| Compound | Case | Functional | Net spin on all the Al atoms [electrons] | Net spin on all the N atoms [electrons] | Net spin on all the Tc atoms [electrons] |
|---|---|---|---|---|---|
| w-AlN | aluminum-site technetium, charge state -2, S = 2, approximately Cs symmetry | HSE06 | 0.39 | 0.68 | 2.93 |